1. Ca<sub>2</sub>Ir<sub>4</sub>ZnGa<sub>3</sub> [P-4m2]: DFT (PBEsol) length of lattice vector a 4.130 Å, length of lattice vector c 10.40 Å